| Formula | System | Theory | Remark | Result |
|---|---|---|---|---|
| amorphous SiO2 with 4.1 OH per nm² | band of the O-H stretch of hydrogen-bonded OH bonded to Hf and Si (one mode per cell) at the reacting site after the step O-H* + (O)2Hf(NEtMe)2* → (O)3Hf(NEtMe)* + HNEtMe (earlier: Hf(NEtMe)4 binds at O-H and loses NEtMe as HNEtMe, then the grafted group loses NEtMe as HNEtMe to another O-H), 1.5 nm² cell | rev-vdW-DF2 | such values missed their lab check in r2SCAN+rVV10; one small patch, and a learned potential made the glass; the product may have lower forms | band position (harmonic approximation) 3431 cm-1 |
| 4H-silicon carbide | O–B complex (Oᵢ–B_Si), 4H polytype, charge 0, C1 but nearly Cs symmetry, local vibrational mode: the highest of 3, shared by the defect's O and B | r2SCAN | - | harmonic wavenumber ν̃ 1226 cm-1; harmonic local-mode frequency with boron-10 substituted for the defect's boron-11 atom 1258 cm-1; ω_harm (¹⁶O→¹⁸O at defect O) 1198 cm-1; harmonic frequency with ¹³C replacing one ¹²C atom 1.45 Å from the defect's O 1224 cm-1 |